DFT results

At the r²SCAN level, Pd<sub>2</sub>Ag<sub>2</sub>Ga<sub>7</sub> [C2/m] shows a real dielectric function ε<sub>1</sub>(633 nm) of -15 and an imaginary dielectric function ε<sub>2</sub>(633 nm) of 30. At the r²SCAN level, Sc<sub>8</sub>Rh<sub>2</sub>Al [Imm2] shows a real dielectric function ε<sub>1</sub>(633 nm) of -0.81 and an imaginary dielectric function ε<sub>2</sub>(633 nm) of 18. According to r²SCAN, PtAu<sub>2</sub>Zn [P4/mmm] has a real dielectric function ε<sub>1</sub>(633 nm) of -2.4 and an imaginary dielectric function ε<sub>2</sub>(633 nm) of 25. At the r²SCAN level, Sr<sub>2</sub>MgTaO<sub>6</sub> [Fm-3m] shows a real dielectric function ε<sub>1</sub>(633 nm) of 2.1 and an imaginary dielectric function ε<sub>2</sub>(633 nm) of 0.24. According to r²SCAN, Ni<sub>5</sub>Cu [Cmmm] has a real dielectric function ε<sub>1</sub>(633 nm) of -14 and an imaginary dielectric function ε<sub>2</sub>(633 nm) of 20. At the r²SCAN level, Sc<sub>4</sub>PtAg<sub>2</sub>In [R-3m] shows a real dielectric function ε<sub>1</sub>(633 nm) of 0.46 and an imaginary dielectric function ε<sub>2</sub>(633 nm) of 12. At the r²SCAN level, ZrPtSn [P6<sub>3</sub>mc] shows a real dielectric function ε<sub>1</sub>(633 nm) of 24 and an imaginary dielectric function ε<sub>2</sub>(633 nm) of 21. According to r²SCAN, Sr4Pt3Ag [Pmm2] has a real dielectric function ε<sub>1</sub>(633 nm) of 1.8 and an imaginary dielectric function ε<sub>2</sub>(633 nm) of 14.